Calculated properties

With DFT-PBE, we obtain for trigonal MgCdZnO$_3$ (P3m1) (remark: doubtful) a hole mass (harmonic mean over directions) of 0.473 m_e.
With DFT-PBE, we obtain for a 2D sheet of monoclinic HfSSe (Cm) (1L) a hole mass (harmonic mean over directions) of 0.196 m_e.
Calculations on trigonal Mg$_2$CdZnO$_4$ (P3m1) with DFT-PBE yield a hole mass (harmonic mean over directions) of 1.099 m_e.
Calculations on cubic Al$_4$AsP$_3$ (P-43m) with DFT (LDA) yield a hole mass (harmonic mean over directions) of 0.299 m_e.
With LDA+U, we obtain for tetragonal SrCaScVO$_6$ (I-4) (remark: doubtful) a hole mass (harmonic mean over directions) of 2.090 m_e.
Calculations on monoclinic SnGeSi$_{10}$ (Pm) with DFT-r2SCAN yield a hole mass (harmonic mean over directions) of 0.255 m_e, a highest zone-centre vibration of the computed cell of 506.1 cm⁻¹ and an energy of mixing from GeSi5 and SnSi5 in the P21/m structure of 5.224 meV/atom.
Calculations on WMoS2Te2 (Cm) with rev-vdW-DF2 yield a hole mass (harmonic mean over directions) of 1.535 m_e.
Calculations on GeSiO4 (I41md) with TPSS yield a hole mass (harmonic mean over directions) of 1.246 m_e.
Calculations on a 2D sheet of rhombohedral GeSb$_2$S$_2$Te$_2$ (R3m) (1L) with optB88-vdW yield a hole mass (harmonic mean over directions) of 0.858 m_e.
Calculations on orthorhombic Li$_2$AlGaO$_4$ (C222$_1$) with DFT (LDA) yield a hole mass (harmonic mean over directions) of 2.639 m_e.
Calculations on tetragonal Pb$_4$HfTiSn$_2$O$_{12}$ (I4mm) with DFT-PBEsol yield a hole mass (harmonic mean over directions) of 0.760 m_e.
With r2SCAN+D4, we obtain for monoclinic InAlS$_3$ (Cm) a hole mass (harmonic mean over directions) of 0.780 m_e.
Calculations on MgZnGeO4 (Imma) with DFT-PBEsol (remark: doubtful) yield a hole mass (harmonic mean over directions) of 2.568 m_e.
Calculations on monoclinic W$_3$MoSe$_4$Te$_2$S$_2$ (Pm) with DFT-PBEsol yield a hole mass (harmonic mean over directions) of 0.855 m_e.
Calculations on Mg4SnGeSi2N8 (P1) with DFT-PBEsol yield a hole mass (harmonic mean over directions) of 1.944 m_e and an energy of mixing from Mg2GeSiN4 and Mg2SnSiN4 in the Pc structure of 7.863 meV/atom.
Calculations on monoclinic Na$_3$InCo$_2$O$_6$ (C2/m) with DFT-PBEsol (remark: doubtful) yield a hole mass (harmonic mean over directions) of 3.513 m_e.
Calculations on a 2D sheet of alpha-GeS (2 layers thick) with vdW-DF-C09 yield a hole mass (harmonic mean over directions) of 0.320 m_e.
Calculations on monoclinic Ca$_2$CdC$_3$N$_6$ (C2/m) with DFT-PBEsol yield a hole mass (harmonic mean over directions) of 1.084 m_e, a shear modulus (Hill average) of 20.25 GPa, a Young's modulus (Hill average) of 56.07 GPa, a highest zone-centre vibration of the computed cell of 2070 cm⁻¹, an energy of mixing from CaCN2 and CdCN2 in the R-3m structure of 0.820 meV/atom and a Poisson's ratio (Hill average) of 0.385.
Calculations on orthorhombic W$_2$SeTe$_3$ (Pmm2) with rev-vdW-DF2 (remark: doubtful) yield a hole mass (harmonic mean over directions) of 0.546 m_e.
Calculations on cubic Y$_2$CaSe$_4$ (Fd-3m) with r2SCAN+rVV10 yield a hole mass (harmonic mean over directions) of 0.740 m_e.
With PBE+D3, we obtain for In2Ga3AlP6 (C2) a hole mass (harmonic mean over directions) of 0.205 m_e.
With revPBE+D3, we obtain for Cd2Hg2ZnS5 (Imm2) a hole mass (harmonic mean over directions) of 0.242 m_e.
With SCAN, we obtain for monoclinic SnGeSi$_6$O$_{16}$ (C2) a hole mass (harmonic mean over directions) of 3.360 m_e.
Calculations on trigonal B$_6$P$_5$N (P31m) with DFT-r2SCAN yield a hole mass (harmonic mean over directions) of 0.366 m_e.